Calculated properties

At the MGGAC level, ZrSnSe2Te2 (space group P2/m) shows a D(E) averaged from about 0.2 eV below to about 0.2 eV above EF of 0.301 states/eV per atom.
According to rVV10, CdMnSi (space group P4/nmm) (on the lattice of MgMnSi) has a D(E) averaged from about 0.2 eV below to about 0.2 eV above EF of 0.547 states/eV per atom, an electron spin polarization in an energy window around EF of -9.41 % and a max. atomic spin moment ms of 1.774 μB.
According to rev-vdW-DF2, MoZr2Se3Te3 (space group P3m1) has a D(E) averaged from about 0.2 eV below to about 0.2 eV above EF of 0.324 states/eV per atom.
At the r2SCAN+D3(BJ) level, In2AsP (space group P4/mmm) (+2.25% shear strain between [001] and [110]) shows a D(E) averaged from about 0.2 eV below to about 0.2 eV above EF of 0.544 states/eV per atom and a mean Fermi speed of 6.393 10⁵ m/s.
According to OFR2, GaIn3N2Sb2 (space group Pm) (+2.4% uniaxial strain parallel to [001]) (remark: doubtful: the average over energy may be far from the value at the Fermi level itself, and can even change the other way) has a D(E) averaged from about 0.2 eV below to about 0.2 eV above EF of 0.335 states/eV per atom.
At the DFT (PBEsol) level, Fe3Cu2Co2 (space group C2/m) (at the lattice parameters of Ru3Cu2Co2) shows a D(E) averaged from about 0.2 eV below to about 0.2 eV above EF of 1.006 states/eV per atom, an electron spin polarization in an energy window around EF of -64.39 % and a max. atomic spin moment ms of 2.596 μB.
According to DFT (PBEsol), AlNi (space group C2/m) (-1.5% isotropic strain within the (001) plane) has a D(E) averaged from about 0.2 eV below to about 0.2 eV above EF of 0.382 states/eV per atom, a strain energy per atom of 5.683 meV/atom and a mean biaxial stress (tension positive) of -4.741 GPa.
According to r2SCAN meta-GGA, HfTiN2H2 (space group P4mm) has a D(E) averaged from about 0.2 eV below to about 0.2 eV above EF of 0.069 states/eV per atom.
According to DFT (PBEsol), Sc6FeAg2 (space group Amm2) (-0.8% isotropic strain within the (010) plane) has a D(E) averaged from about 0.2 eV below to about 0.2 eV above EF of 1.474 states/eV per atom, a strain energy per atom of 0.534 meV/atom and a mean biaxial stress (tension positive) of -0.698 GPa.
At the r2SCAN meta-GGA level, V6Ga2C (space group I4/mmm) (+0.75% isotropic strain within the (100) plane) (remark: doubtful: the cells may differ in a second way, such as a distortion that only some of them made, so their differences needn't come from the stated change) shows a D(E) averaged from about 0.2 eV below to about 0.2 eV above EF of 0.697 states/eV per atom, a strain energy per atom of -1.695 meV/atom and a mean biaxial stress (tension positive) of -0.711 GPa.
At the vdW-DF-C09 level, V6RuCo (space group Pm-3) (+1% uniaxial strain along [001]) shows a D(E) averaged from about 0.2 eV below to about 0.2 eV above EF of 0.867 states/eV per atom.
At the DFT (PBEsol) level, Ta2Cr3Cu (space group R-3m) shows a D(E) averaged from about 0.2 eV below to about 0.2 eV above EF of 0.992 states/eV per atom.